HSE06 gives iron substituting for platinum (Fe<sub>Pt</sub>) in tetragonal InCuAuPt (No. 119) (1 in 8) (remark: doubtful) a net spin moment of the cell of 2.57 μB.
PBEsol gives a neutral phosphorus-on-selenium antisite defect (P<sub>Se</sub>) (site 1 of 2) in monoclinic Sc<sub>4</sub>PSe<sub>2</sub>S (No. 10) (32-atom cell, from the pure elements) a formation energy of 0.2 eV.